Computed values

Task: estimate the HISS+SOC result for the IrRuLa₄(100) surface (space group Cmmm, No. 65) (9.4 Å thick film).
Answer: work function φ 2.56 eV

Task: estimate the PBEsol result for Zr substituting for Ti in TiPdSi (space group Pnma) (1 in 8).
Answer: ΔE_sub -0.34 eV

Task: estimate the PET-OMat-S (machine-learned potential) result for a neutral I vacancy (site 1 of 3) in Rb2CoI4 (space group P21/m) (28-atom cell, from the pure elements).
Answer: E_form 1.52 eV

Task: estimate the PBEsol+D3(BJ) result for Si substituting for Ga (site 3 of 3) in Ga3AlP2As2 (space group Pm) (16.7% Si).
Answer: theoretical largest gap near E_F 1.033 eV and theoretical energy separation between the highest filled and lowest empty states 0.000 eV

Task: estimate the PBEsol result for a neutral Ge-on-Co antisite in TiIrCoGe (space group I-4m2) (32-atom cell).
Answer: theoretical energy separation between the highest filled and lowest empty states 0.000 eV

Task: estimate the r²SCAN result for CoFeBaP₂ (space group I-4m2, No. 119).
Answer: bulk elastic modulus 101 GPa

Q: What does HSE12s give for the (11-20) surface of Mg3Y4Bi (space group R-3m) (13.3 Å film)?
A: The average DOS within approximately ±0.2 eV of the Fermi level is 0.806 states/eV per atom.

Q: What does HSE06 give for In₂CoTe₄ (space group C2, No. 5)?
A: The maximum atom-resolved spin moment is 2.386 μB.

Q: What does PBEsol give for Ca incorporated on the Lu sublattice in PdLuLiGe (space group F-43m, No. 216) (1 out of 8)?
A: The ΔE_sub is 0.60 eV.

Task: estimate the r²SCAN+SOC result for a neutral native Pd interstitial in Pd₂LuSi₂ (space group I4/mmm, No. 139) (25 atoms/cell).
Answer: average DOS within approximately ±0.4 eV of the Fermi level 0.418 states/eV per atom

Q: What does MACE-MPA-0 (machine-learned potential) give for Lu incorporated on the In sublattice in corundum-type indium oxide (space group R-3c, No. 167) (1 out of 12)?
A: The ΔE_sub is -5.14 eV.

Q: What does PBEsol give for the monoclinic lanthanum tantalate(001) surface (3.8 Å thick film)?
A: The mean nearest-neighbor separation is 1.960 Å, the distance between the top and bottom atomic planes of the slab is 3.280 Å and the minimum interatomic distance is 1.813 Å.

Q: What does r²SCAN+rVV10 give for Pd incorporated on the Cu sublattice (next to 4 Ag and 8 Al) in Al₁₂Cu₃Ag (space group Fmmm, No. 69) (1 out of 6)?
A: The ΔE_sub is -1.33 eV.

Q: What does PBEsol give for AcAt₃ (space group P6₃/m, No. 176)?
A: The V/N is 43.9 Å^3/atom.

Task: estimate the rev-vdW-DF2+SOC result for the (11-20) surface of U2SbN2 (space group P-3m1) (5.7 Å film).
Answer: work function φ 3.62 eV

Q: What does MACE-MPA-0 (machine-learned potential) give for InGeBr₃ (space group R-3, No. 148) (remark: doubtful: it relaxed to a cell whose proportions differ from the given one's by over 8%)?
A: The C11 is 2.55 GPa, the C12 is 2.40 GPa, the C13 is 2.21 GPa, the C33 is 1.15 GPa and the C44 is 1.34 GPa.

Task: estimate the PBEsol result for a neutral Ge vacancy (site 2 of 5) in Ti5Pt4NiGe5 (space group Cm) (45-atom cell) (remark: doubtful: the moment doesn't fit the electron count, so bands are partly filled on this k-mesh).
Answer: total spin magnetic moment of the cell 0.874 μB and maximum atom-resolved spin moment 0.111 μB

Q: What does r²SCAN give for the (110) surface of GaO (space group Imm2) (5.8 Å film)?
A: The γ_surf is 2.09 J/m².

Task: estimate the SevenNet-0 (machine-learned potential) result for In₆P₄SbAs (space group C222, No. 21).
Answer: modulus of rigidity (Hill average) 19.95 GPa, polycrystalline Young's modulus (Hill) 52.51 GPa, max. Γ phonon freq. (computed cell) 303.7 cm-1, excess enthalpy over a mechanical mixture of I-4m2 In₃P₂As and I-4m2 In₃P₂Sb 4.483 meV atom⁻¹, ν_H 0.316 and Vickers hardness predicted by an empirical model 3.012 GPa

Q: What does vdW-DF-C09 give for the GaPt₄Sc₅(110) surface (space group P4/mmm, No. 123) (9.3 Å thick film)?
A: The average DOS within approximately ±0.2 eV of the Fermi level is 0.496 states/eV per atom.

Task: estimate the r²SCAN result for the Ni₂TiSc(110) surface (space group P4/mmm, No. 123) (6.4 Å thick film).
Answer: work function φ 3.69 eV

Q: What does rVV10 give for the (110) surface of Bi2SeO6 (space group Ccce) (10.7 Å film) (remark: doubtful: it includes the strain energy of another functional's geometry)?
A: The γ_surf is 0.57 J/m².

Task: estimate the r²SCAN result for the Al₅Co₄Ru(110) surface (space group P4/mmm, No. 123) (8.1 Å thick film).
Answer: γ_surf 2.45 J/m²

Task: estimate the PBEsol result for the GaRu₃Ti₂(10-10) surface (space group P-3m1, No. 164) (7.4 Å thick film).
Answer: average DOS within approximately ±0.2 eV of the Fermi level 0.610 states/eV per atom

Q: What does AM05 give for the scheelite-type yttrium orthovanadate(101) surface (9.1 Å thick film) (remark: doubtful: it includes the strain energy of another functional's geometry)?
A: The γ_surf is 0.94 J/m².

Q: What does TASK give for WSnS3Se (space group Pmm2)?
A: The average DOS within approximately ±0.4 eV of the Fermi level is 0.307 states/eV per atom.

Q: What does HSE06 give for Yb2NbAsO8 (space group I-4m2) (remark: 4f levels left out)?
A: The theoretical electronic band gap is 5.98 eV.

Task: estimate the PBEsol result for S incorporated on the O sublattice in Hf₆O (space group C2/m, No. 12) (1 out of 4).
Answer: ΔE_sub 3.16 eV

Task: estimate the PBEsol result for C incorporated on the N sublattice (site 2 of 8) in Al₇InN₈ (space group Pm, No. 6) (1 out of 16) (remark: doubtful: the moment doesn't fit the electron count, so bands are partly filled on this k-mesh).
Answer: total spin magnetic moment of the cell 0.500 μB and maximum atom-resolved spin moment 0.240 μB

Q: What does r²SCAN give for Zr incorporated on the Ti sublattice (next to 8 Al, 1 Ta and 3 Ti) in Al₆TaTi₅ (space group Cmmm, No. 65) (1 out of 15)?
A: The average DOS within approximately ±0.4 eV of the Fermi level is 0.703 states/eV per atom.

Task: estimate the PBEsol result for the calcium stannate(100) surface (space group Pnma, No. 62) (8.5 Å thick film).
Answer: γ_surf 1.36 J/m²

Task: estimate the r²SCAN-L result for a freestanding sheet of NiCo₃O₈ (space group R-3m, No. 166) (2L).
Answer: net magnetization 0.25 μB per atom